We ran r2SCAN, Reuss's bound at 300 K on α-Ti [P63/mmc] and found that its bulk modulus K is 114 GPa. When Ti (P63/mmc) is measured, the bulk modulus is 105 GPa (hexagonal).
When rock salt MgO is calculated with BLYP, the bulk modulus K is 146 GPa. In the lab, it shows a bulk modulus of 159.9 GPa (periclase, single crystal, 298 K, isothermal, ultrasonic interferometry).